| Crystal | System | Functional | Remark | Energy relative to the polar Pca21 film [meV per formula unit] |
|---|---|---|---|---|
| tetragonal (P42/nmc) HfO2 with N on 3.12% of the anion sites and compensating vacancies on 1.56% of the O sites | clamped to the polar phase's (111) plane at +2% biaxial strain, in its own lowest orientation, Hf32O61N2 cell | DFT (PBEsol) | the same calculation in r2SCAN+rVV10 missed its lab check; the tetragonal cell is distorted, and is tetragonal only on average | 20.5 |
| monoclinic Hf0.5Zr0.5O2, space group P21/c, with La on 6.25% and Ta on 6.25% of cation sites | epitaxially strained to the (001) plane of the polar phase at +2% biaxial strain, in its own lowest-energy orientation, single Hf14Zr14La2Ta2O64 SQS | DFT-LDA | not checked against measurements | -56.6 |
| P42/nmc-phase HfO2 whose cation sites are 12.5% Sc and whose O sites are 3.12% vacant, the vacancies compensating the dopant | epitaxially strained to the (001) plane of the polar phase at +2% biaxial strain, in its own lowest-energy orientation, single Hf28Sc4O62 SQS | r2SCAN+rVV10 | this method missed its lab check; the tetragonal cell is distorted, and is tetragonal only on average | 17.1 |
| antipolar o-HfO2 (Pbca) with 6.25% Nd cation substitution compensated by 1.56% vacancies on the O sublattice | epitaxially strained to the (001) plane of the polar phase at 0% biaxial strain, in its own lowest-energy orientation, single Hf30Nd2O63 SQS | r2SCAN meta-GGA | not checked against measurements | -11.3 |
| polar orthorhombic (Pca21) HfO2 with Gd on 12.5% of the cation sites and compensating vacancies on 3.12% of the O sites | epitaxially strained to the (111) plane of the polar phase at -2% biaxial strain, in its own lowest-energy orientation, single Hf28Gd4O62 SQS | r2SCAN meta-GGA | not checked against measurements | -0.1 |
| polar orthorhombic (Pca21) ZrO2 | in-plane lattice fixed to the polar phase's (101) plane at 0% biaxial strain, most stable orientation of this phase | DFT (PBEsol) | not checked against measurements | 0.0 |
| P42/nmc-phase Hf0.5Zr0.5O2 whose cation sites are 6.25% Lu and whose O sites are 1.56% vacant, the vacancies compensating the dopant | epitaxially strained to the (111) plane of the polar phase at -2% biaxial strain, in its own lowest-energy orientation, single Hf15Zr15Lu2O63 SQS | r2SCAN meta-GGA | the same calculation in r2SCAN+rVV10 missed its lab check; the tetragonal cell is distorted, and is tetragonal only on average | 5.6 |
| monoclinic (P21/c) Hf0.5Zr0.5O2 with Sr on 3.12% of the cation sites and compensating vacancies on 1.56% of the O sites | clamped to the polar phase's (111) plane at -1% biaxial strain, in its own lowest orientation, one quasi-random Zr16Hf15SrO63 cell | r2SCAN meta-GGA | not checked against measurements; the monoclinic phase is strongly distorted | 20.9 |
| polar orthorhombic (Pca21) Hf0.5Zr0.5O2 with Sn on 6.25% of the cation sites | clamped to the polar phase's (111) plane at 0% biaxial strain, in its own lowest orientation, one quasi-random Hf15Zr15Sn2O64 cell | DFT (PBEsol) | not checked against measurements | 0.0 |
| antipolar o-ZrO2 (Pbca) with Ti substituted at 12.5% of the cation sites | epitaxially strained to the (001) plane of the polar phase at +2% biaxial strain, in its own lowest-energy orientation, single Zr28Ti4O64 SQS | DFT (PBEsol) | not checked against measurements | 1.8 |
| antipolar orthorhombic (Pbca) Hf0.5Zr0.5O2 with Ba on 3.12% of the cation sites and compensating vacancies on 1.56% of the O sites | clamped to the polar phase's (001) plane at -2% biaxial strain, in its own lowest orientation, one quasi-random Zr16Hf15BaO63 cell | HSE06 on r2SCAN+rVV10 geometries | not checked against measurements | -45.6 |
| polar orthorhombic (Pca21) HfO2 with Ca on 6.25% of the cation sites and compensating vacancies on 3.12% of the O sites | clamped to the polar phase's (001) plane at +2% biaxial strain, in its own lowest orientation, one quasi-random Hf30Ca2O62 cell | DFT-LDA | not checked against measurements | -18.2 |
| antipolar orthorhombic (Pbca) HfO2 with Ba on 6.25% of the cation sites and compensating vacancies on 3.12% of the O sites | clamped to the polar phase's (111) plane at 0% biaxial strain, in its own lowest orientation, one quasi-random Hf30Ba2O62 cell | HSE06 on r2SCAN+rVV10 geometries | not checked against measurements | -23.7 |
| P42/nmc-phase ZrO2 whose cation sites are 6.25% In and whose O sites are 1.56% vacant, the vacancies compensating the dopant | epitaxially strained to the (001) plane of the polar phase at 0% biaxial strain, in its own lowest-energy orientation, single Zr30In2O63 SQS | DFT (PBEsol) | the same calculation in r2SCAN+rVV10 missed its lab check | 19.7 |
| P42/nmc-phase HfO2 whose cation sites are 6.25% Mg and whose O sites are 3.12% vacant, the vacancies compensating the dopant | epitaxially strained to the (001) plane of the polar phase at -2% biaxial strain, in its own lowest-energy orientation, single Hf30Mg2O62 SQS | r2SCAN meta-GGA | the same calculation in r2SCAN+rVV10 missed its lab check; the tetragonal cell is distorted, and is tetragonal only on average | 7.3 |
| HfO2 with the monoclinic P21/c structure, Sr acceptors on 3.12% of the cation sublattice, O-site vacancies (1.56%) providing charge compensation | epitaxially strained to the (001) plane of the polar phase at +2% biaxial strain, in its own lowest-energy orientation, single Hf31SrO63 SQS | DFT-LDA | not checked against measurements | -66.2 |